GeN8Si3Zn4 in P-4 by r²SCAN -> E_form -0.84 eV atom⁻¹